{"formula": "CoGe₂", "sg": "I4/mcm", "case": "(101) surface, 9.4 Å thick film", "xc": "DFT-PBEsol", "calculated bandgap energy [eV]": 0.0, "experiment": "bulk CoGe2 (phase not stated): band gap 0 eV (metallic, no gap)"}
{"formula": "BaSbO₂Cl", "sg": "Cmcm", "xc": "DFT-HSE06", "calculated bandgap energy [eV]": 4.0}
{"formula": "ordered InP₀.₄As₀.₂Sb₀.₄", "sg": "Imm2", "case": "(100) surface, 6.5 Å thick film", "xc": "DFT-PBEsol", "calculated bandgap energy [eV]": 0.4}
{"formula": "V₄Cr₅", "sg": "I4/mmm", "case": "(110) surface, 12.2 Å thick film", "xc": "mBEEF", "calculated bandgap energy [eV]": 0.0}
{"formula": "Ba₂Bi", "sg": "I4/mmm", "case": "(100) surface, 10.4 Å thick film", "xc": "DFT-PBEsol", "calculated bandgap energy [eV]": 0.0}
{"formula": "CsSrBr₃", "sg": "R3c", "case": "(112̄0) surface, 4.2 Å thick film", "xc": "PBEsol+D3(BJ)", "calculated bandgap energy [eV]": 4.4}
{"formula": "Mg₂NbIr", "sg": "F4̄3m", "case": "(110) surface, 9.0 Å thick film", "xc": "DFT-HSE06", "calculated bandgap energy [eV]": 0.0}
{"formula": "Ir₂InO₆", "sg": "P3̄1m", "xc": "HISS", "calculated bandgap energy [eV]": 0.0}
{"formula": "RbHgF₂Br", "sg": "P2₁/m", "case": "(110) surface, 7.8 Å thick film", "xc": "DFT-HSE06", "calculated bandgap energy [eV]": 4.0}
{"formula": "Co₂CuSn₄", "sg": "R3̄m", "case": "(0001) surface, 8.7 Å thick film", "xc": "DFT-HSE06", "calculated bandgap energy [eV]": 0.0}
{"formula": "MgCdZnTe₃", "sg": "Imm2", "case": "(010) surface, 8.9 Å thick film", "xc": "HSEsol+SOC", "calculated bandgap energy [eV]": 2.4}
{"formula": "BaLaNO", "sg": "R3m", "xc": "r2SCAN+rVV10", "calculated bandgap energy [eV]": 1.1}
{"formula": "Y₂Pd₂Au", "sg": "P4/mbm", "case": "(100) surface, 7.4 Å thick film", "xc": "N12-SX", "calculated bandgap energy [eV]": 0.0}
{"formula": "Mn₄Co₃Ni", "sg": "P4/mmm", "case": "(110) surface, 8.0 Å thick film", "xc": "r2SCAN+rVV10", "calculated bandgap energy [eV]": 0.0}
{"formula": "ordered Ta₃W₀.₅Mo₀.₅", "sg": "I4/mmm", "case": "(100) surface, 4.6 Å thick film", "xc": "DFT-PBEsol", "calculated bandgap energy [eV]": 0.0}
{"formula": "SrCaSn", "sg": "F4̄3m", "case": "(110) surface, 13.6 Å thick film", "xc": "DFT-HSE06", "calculated bandgap energy [eV]": 0.7}
{"formula": "Mg₂AgGaS₄", "sg": "I4̄2m", "xc": "DFT-PBEsol", "calculated bandgap energy [eV]": 2.1}
{"formula": "TiGeO₄", "sg": "I4̄m2", "case": "(100) surface, 7.4 Å thick film", "xc": "DFT-HSE06", "calculated bandgap energy [eV]": 4.8}
{"formula": "BaAuSn", "sg": "P6̄m2", "xc": "SG4", "calculated bandgap energy [eV]": 0.0}
{"formula": "ordered Ba₀.₂₅Sr₀.₅Ca₀.₂₅O", "sg": "P4/mmm", "xc": "DFT-r2SCAN", "calculated bandgap energy [eV]": 2.8}
{"formula": "Hf₂ZrVMn₂Si₄", "sg": "Cm", "xc": "DFT-HSE06", "calculated bandgap energy [eV]": 0.0}
{"formula": "PtNi2", "sg": "I41/amd", "case": "(001) surface, 5.5 Å film", "xc": "PBEsol+SOC", "calculated bandgap energy [eV]": 0.0}
{"formula": "Cu₂SnS₂Se", "sg": "Cmc2₁", "case": "(110) surface, 17.3 Å thick film", "xc": "N12-SX", "calculated bandgap energy [eV]": 0.6}
{"formula": "Sr2GeO4", "sg": "P21/c", "xc": "MS0", "calculated bandgap energy [eV]": 4.4}